Simulation summary

At the GGA-PBEsol level, LuF3 (space group P-3c1, no. 165) (+3.6% uniaxial strain along [0001]) shows a calculated band-gap energy of 7.86 eV.

According to LDA, Ti3TaIrCu5 (space group Amm2, no. 38) (at 8 GPa) has a calculated band-gap energy of 0.00 eV.

According to GGA-PBE, Ba2PbHf3O9 (space group P4/mmm, no. 123) (at 4 GPa) has a calculated band-gap energy of 3.47 eV.

At the GGA-PBE level, an ultrathin sheet of NbMoO4 (+2.4% biaxial strain in its plane) shows a calculated band-gap energy of 0.00 eV.

At the GGA-PBEsol level, CoPtPd2Si4 (space group Pm) (+2% uniaxial strain along [010]) shows a calculated band-gap energy of 0.00 eV.

At the GGA-PBEsol level, Cd7ZnS4Te4 (space group R3m, no. 160) (+1% uniaxial strain along [0001]) shows a calculated band-gap energy of 0.00 eV.

According to GGA-PBEsol, ordered Ni2Ge0.25Si0.75 (space group Imm2, no. 44) (at 2 GPa) has a calculated band-gap energy of 0.00 eV.

At the GW (G0W0 from PBE) level, altaite (PbTe) (at 6 GPa) shows a calculated band-gap energy of 0.58 eV. In the lab, PbTe (cubic, Fm-3m) at ambient pressure shows a band gap of 0.31 eV (298 K).

At the HSE level, Pb2SnTiS6 (space group Amm2, no. 38) shows a calculated band-gap energy of 1.90 eV.

According to PBE+D3(BJ), TaHf2S4Se2 (space group P-3m1, no. 164) has a calculated band-gap energy of 0.00 eV.

At the rVV10 level, GeSi2O6 (space group C2) shows a calculated band-gap energy of 4.23 eV.

At the PBE0@PBE level, Li2Zn3Te4 (space group P-43m, no. 215) (-0.8% biaxial strain in the (111) plane) shows a calculated band-gap energy of 3.00 eV.

According to GGA-PBE, CdZnSn2O6 (space group R3) (-2.25% biaxial strain in the (10-10) plane) has a calculated band-gap energy of 1.25 eV.

At the revTPSS level, VGe2Sb (space group R3m, no. 160) shows a calculated band-gap energy of 0.00 eV.

At the GGA-PBEsol level, Mn3Ni2Si (space group Fd-3m, no. 227) (+1% biaxial strain in the (001) plane) shows a calculated band-gap energy of 0.00 eV.

At the HSE06@PBE level, WO3 (space group P-421m, no. 113) shows a calculated band-gap energy of 2.77 eV. When WO3 (P21/c) is measured, the band gap is 2.6 eV.